| Compound | Space group | Theory | Remark | ΔE (vs. Pmmn phase) [meV per atom] |
|---|---|---|---|---|
| tetragonal HZO | I4$_1$/a, tetragonal | r²SCAN | doubtful: it includes the strain energy of another functional's geometry | 2.49 |
| tetragonal tantala | I4/mmm, tetragonal | SevenNet-0 (machine-learned potential) | - | 104.4 |